tetragonal Mn₄Co₃Pd intermetallic (space group P4/mmm, No. 123) by DFT (LDA) (remark: doubtful: it relaxed to a cell whose proportions differ from the given one's by over 8%) => DOS within ~0.2 eV of EF 1.136 states/eV per atom, spin polarisation of the electronic states near the Fermi level 49.12 %, G_Hill 88.27 GPa, polycrystalline Young's modulus (Hill) 229.0 GPa, elastic constant C11 263.2 GPa, elastic constant C12 97.42 GPa